[r2SCAN] Sr2Ru3B5 (C2): formation enthalpy = -0.41 eV atom⁻¹
[r2SCAN+rVV10] palladium selenide (PdSe₂) (R3̄m): formation enthalpy = -0.30 eV atom⁻¹
[r2SCAN+rVV10] CaMgAsI (R3̄m): formation enthalpy = -1.40 eV atom⁻¹
[r2SCAN+rVV10] cesium rubidium sodium iodide (CsRb₂Na₃I₆) (C2/m): formation enthalpy = -1.57 eV atom⁻¹
[r2SCAN] Ca2Cu4AuAs3 (P-4m2): formation enthalpy = -0.55 eV atom⁻¹
[r2SCAN+rVV10] C₁₂H₁₀CoN₄O₆V₂ (P1̄): formation enthalpy = -0.57 eV atom⁻¹
[r2SCAN+rVV10] cesium bismuth tin sulfide (Cs₂Bi₂SnS₆) (C2/m): formation enthalpy = -0.83 eV atom⁻¹
[r2SCAN+rVV10] sodium lithium bromide (NaLiBr₂) (I4̄2d): formation enthalpy = -1.69 eV atom⁻¹
[r2SCAN] strontium palladium aluminum arsenide (Sr₂Pd₆AlAs) (R3̄m): formation enthalpy = -0.70 eV atom⁻¹
[r2SCAN] calcium cerium neptunium nitride (Ca₃CeNp₂N₆) (C2/m): formation enthalpy = -1.52 eV atom⁻¹
[r2SCAN] yttrium titanium antimonide (YTiSb) (I4/mmm): formation enthalpy = -0.88 eV atom⁻¹
[r2SCAN] Y₃Pt₈In intermetallic (R3m): formation enthalpy = -1.03 eV atom⁻¹
[r2SCAN] filled skutterudite PrRu₄As₁₂: formation enthalpy = -0.53 eV atom⁻¹
[r2SCAN] sodium zinc gallium fluoride (NaZnGaF₆) (P3̄1c): formation enthalpy = -2.85 eV atom⁻¹
[r2SCAN+U] barium yttrium cobalt oxide (BaYCo₄O₇) (Cc): formation enthalpy = -2.05 eV atom⁻¹
[r2SCAN+rVV10] rubidium silver magnesium selenide (RbAgMgSe₂) (Cmme): formation enthalpy = -1.08 eV atom⁻¹
[r2SCAN+U] lutetium manganese oxide (LuMn₂O₅) (Pbam): formation enthalpy = -2.65 eV atom⁻¹
[r2SCAN] Pd₂CuAu intermetallic (P4/mmm): formation enthalpy = -0.10 eV atom⁻¹
[r2SCAN] AgCrSnS3 (Cmcm): formation enthalpy = -0.60 eV atom⁻¹
[r2SCAN+U] barium strontium cobalt oxide (BaSrCoO₄) (P2₁/m): formation enthalpy = -2.23 eV atom⁻¹
[r2SCAN+rVV10] Tl3Np2VSe6 (C2/m): formation enthalpy = -1.15 eV atom⁻¹
[r2SCAN+rVV10] Ag₂InAsTe₄ (I4̄): formation enthalpy = -0.07 eV atom⁻¹
[r2SCAN] CoNi₂ intermetallic (I4/mmm): formation enthalpy = -0.01 eV atom⁻¹
[r2SCAN] MgZr₂Pd₉ intermetallic (P4/mmm): formation enthalpy = -0.75 eV atom⁻¹
[r2SCAN+rVV10] C₁₂H₁₆OSi (P2₁): formation enthalpy = -0.09 eV atom⁻¹
[r2SCAN] MnCu₁₂Ga₃ intermetallic (P4/mmm): formation enthalpy = -0.07 eV atom⁻¹
[r2SCAN] CoZn₅ intermetallic (Cm): formation enthalpy = 0.00 eV atom⁻¹
[r2SCAN+rVV10] C₂₀H₁₀Cl₂N₂ (C2/c): formation enthalpy = 0.02 eV atom⁻¹
[r2SCAN+U+rVV10] CuSO4 (P21/m): formation enthalpy = -1.21 eV atom⁻¹ [expt.: CuSO4 (Pnma): formation enthalpy = -771.4 kJ/mol (298 K)]
[r2SCAN] fcc Pt: formation enthalpy = 0.00 eV atom⁻¹
[r2SCAN+U+rVV10] sodium manganese chloride (NaMn₂Cl₅) (Cmcm): formation enthalpy = -1.61 eV atom⁻¹
[r2SCAN] Y5Ru2Sb (I4/mcm): formation enthalpy = -0.58 eV atom⁻¹